Calculated properties

* α-quartz silica, complex formed by a C atom occupying a Si lattice site and the Cu interstitial, charge +2, C1 symmetry, local vibrational mode: the highest of 2: r2SCAN (remark: its lab check passed, but had no case like this) harmonic vibrational frequency shift on substituting ¹³C for the defect's ¹²C -39.8 cm⁻¹, harmonic isotopic shift on replacing ¹⁶O with ¹⁸O at a site 1.27 Å from the defect's C -17.7 cm⁻¹
* silicon-I, complex formed by a Zn substitutional and the O interstitial, charge 0, C2v symmetry, local vibrational mode: the only one: r2SCAN isotopic shift in harmonic frequency when the defect's ¹⁶O is replaced by ¹⁸O -33.5 cm⁻¹
* wurtzite GaN (P63mc), B on Ga's site next to a vacancy of Ga, charge -3, C1 symmetry, local vibrational mode: the highest of 6 found about its light atoms, mainly a stretch of N-B: r2SCAN (remark: the defect has a further local mode, which wasn't calculated; further local modes may be missing) Δω_harm (¹¹B→¹⁰B at defect B) 22.5 cm⁻¹, ν_harm(¹⁵N) − ν_harm(¹⁴N) for substitution of one N at a distance of 1.51 Å from the defect B -13.7 cm⁻¹
* 4H-silicon carbide (#186), complex formed by a C self-interstitial and the N interstitial, 4H polytype, charge -1, C1 symmetry, local vibrational mode: the highest of 7, shared by the defect's N and C: r2SCAN change in harmonic vibrational frequency on ¹⁵N labelling of the ¹⁴N atom of the defect -16.8 cm⁻¹, harmonic vibrational frequency shift on substituting ¹³C for the defect's ¹²C -11.3 cm⁻¹
* c-indium oxide, complex formed by a C atom occupying an O lattice site and a Ge atom occupying an In lattice site, charge +3, C1 symmetry, local vibrational mode: the 2nd highest of 4, mainly a stretch of O-C: r2SCAN (remark: its lab check passed, but had no case like this) harmonic vibrational frequency shift on substituting ¹³C for the defect's ¹²C -33.8 cm⁻¹, harmonic isotopic shift on replacing ¹⁶O with ¹⁸O at a site 1.29 Å from the defect's C -24.1 cm⁻¹
* monoclinic ZrO2 (P21/c), Hf on Zr's site next to interstitial H, charge -1, C1 symmetry, local vibrational mode: the highest of 3: r2SCAN Δω_harm (H→D at the defect) -407.1 cm⁻¹, harmonic isotopic frequency ratio ω_H/ωD (D substituted for the H atom of the defect) 1.393
* corundum (alumina), complex formed by the H interstitial and an O self-interstitial, charge -1, C1 symmetry, local vibrational mode: the 4th highest of 5: r2SCAN (remark: its lab check passed, but had no case like this) isotopic shift in harmonic frequency when the defect's ¹⁶O is replaced by ¹⁸O -10.5 cm⁻¹, harmonic ¹⁶O → ¹⁸O isotope shift for an O atom 2.14 Å from the defect O atom -26.3 cm⁻¹
* HZO (#7), complex formed by a Zr vacancy and the H interstitial, polar orthorhombic phase, Hf and Zr in alternate (001) planes, charge -1, C1 symmetry, local vibrational mode: the 2nd highest of 3, a bend or wag of H across its bond to O: r2SCAN harmonic isotopic shift on replacing ¹⁶O with ¹⁸O at a site 0.98 Å from the defect's H -3.7 cm⁻¹